First-principles data

Compound	Space group	System	Method	Remark	Result
tetragonal Zr2Ni2Au	P4/mbm	point defect Ti_Zr, 1/12 substitution	HSE06 hybrid DFT	-	DOS near EF (about ±0.4 eV) 0.460 states/eV per atom
TaW2	I4/mmm	-	r2SCAN+SOC	-	DOS near EF (about ±0.4 eV) 0.433 states/eV per atom
monoclinic ZrTiSe4	P2/m	point defect Nb_Zr, 1/4 substitution	HSE06+D3(BJ)	-	DOS near EF (about ±0.4 eV) 0.254 states/eV per atom
trigonal YAuIn	P31m	point defect V_Y^{0}, calculated in a cell of 27 atoms	TASK	-	DOS near EF (about ±0.4 eV) 0.412 states/eV per atom
cubic TiCoNiGa	F-43m	point defect Hf_Ti, 1/8 substitution	DFT (PBEsol)	-	DOS near EF (about ±0.4 eV) 0.874 states/eV per atom; spin polarization near the Fermi level -1.75 %; total magnetic moment per cell 1.318 Bohr magnetons; largest local spin magnetic moment μ_spin 0.181 Bohr magnetons
Ca2Rh4InSb3	P-4m2	neutral Sb vacancy (5-fold site), 30-atom cell	r2SCAN+SOC	-	DOS near EF (about ±0.4 eV) 0.550 states/eV per atom
rhombohedral Y2PdSe	R-3m	point defect Cl_Se, 1/7 substitution	MS1	-	DOS near EF (about ±0.4 eV) 0.596 states/eV per atom
tetragonal Ti2NbRu3	P4/mmm	-	vdW-DF-cx	-	DOS near EF (about ±0.4 eV) 0.622 states/eV per atom
cubic ScPt7	Fm-3m	-	DFT (PBEsol)	-	DOS near EF (about ±0.4 eV) 0.939 states/eV per atom
tetragonal NbPd9Ag2	P4/mmm	point defect Cd_Ag, 1/4 substitution	DFT-LDA	-	DOS near EF (about ±0.4 eV) 0.855 states/eV per atom
cubic Ni3Bi2Se2	I213	point defect V_Ni^{0}, calculated in a cell of 28 atoms	HSE06 hybrid DFT	-	DOS near EF (about ±0.4 eV) 0.243 states/eV per atom
trigonal Zr3PtPd2Al3	P31m	point defect Au_Pd, 1/6 substitution	optB88-vdW	-	DOS near EF (about ±0.4 eV) 0.675 states/eV per atom
tetragonal TiV5Sb2	P-4m2	point defect Sb_Ti^{0}, calculated in a cell of 32 atoms	r2SCAN meta-GGA	-	DOS near EF (about ±0.4 eV) 0.819 states/eV per atom
monoclinic NbW3S7Se	Cm	point defect S_i^{0}, calculated in a cell of 24 atoms	r2SCAN+D3(BJ)	doubtful: the cells may differ in a second way, such as a distortion that only some of them made, so their differences needn't come from the stated change	DOS near EF (about ±0.4 eV) 0.221 states/eV per atom
cubic YPo	Fm-3m	point defect V_Y^{0}, calculated in a cell of 32 atoms	DFT (PBEsol)	-	DOS near EF (about ±0.4 eV) 0.622 states/eV per atom
trigonal HfV8W3	P3m1	-	optB88-vdW	-	DOS near EF (about ±0.4 eV) 0.766 states/eV per atom
W3MoN4	Pmn21	neutral N vacancy (next to 1 Mo and 5 W), 32-atom cell	vdW-DF2	-	DOS near EF (about ±0.4 eV) 0.470 states/eV per atom
hexagonal TiPo(11-20) slab	P63/mmc	5.6 Å thick layer	DFT-LDA	-	DOS near EF (about ±0.4 eV) 1.193 states/eV per atom
Mn4InCo7Si4	Immm	close pair	r2SCAN+rVV10	-	DOS near EF (about ±0.4 eV) 0.260 states/eV per atom; spin polarization near the Fermi level 45.11 %; total magnetic moment per cell 44.17 Bohr magnetons; largest local spin magnetic moment μ_spin 3.417 Bohr magnetons
SrPdSb	P63/mmc	Ag substituting for Pd, 1 in 12	r2SCAN meta-GGA	-	DOS near EF (about ±0.4 eV) 0.537 states/eV per atom
trigonal Ta2Mo2CN	P-3m1	point defect B_C, 1/4 substitution	DFT (PBEsol)	-	DOS near EF (about ±0.4 eV) 0.531 states/eV per atom
monoclinic Y3Sc2SiTe5	C2/m	-	DFT (PBEsol)	-	DOS near EF (about ±0.4 eV) 0.287 states/eV per atom; E_mix (ref. Sc5SiTe5 and Y5SiTe5, both C2/m) 17.10 meV per atom
rhombohedral MgFeC2O6	R-3	point defect Cr_Fe, 1/4 substitution	r2SCAN+rVV10	-	DOS near EF (about ±0.4 eV) 0.190 states/eV per atom; spin polarization near the Fermi level -26.38 %; total magnetic moment per cell 15.9 Bohr magnetons; largest local spin magnetic moment μ_spin 3.567 Bohr magnetons
GeSi6C	R3m	P substituting for Ge, 1 in 4	r2SCAN meta-GGA	-	DOS near EF (about ±0.4 eV) 0.114 states/eV per atom